Q: What does hybrid DFT (HSE06) give for trigonal F6 Ge1 Li1 Rb1 (space group P312) ((11-20) in-plane biaxial strain of +2%)?
A: The strain normal to the (11-20) plane is -1.462 %.